First-principles data

According to r2SCAN on HSE06 geometries, Co substituting for In in c-In2O3 (charge -1, spin 3/2, on the In site with 6 O at a mean 2.19 Å, about C2 symmetry, nucleus: In with 6 O at 2.15 to 2.24 Å, 3.32 Å from the atom with the most spin, mean of 2 alike) (remark: the sign means little, as η is near 1) has a ¹¹⁵In nuclear quadrupole coupling constant of -90.5 MHz.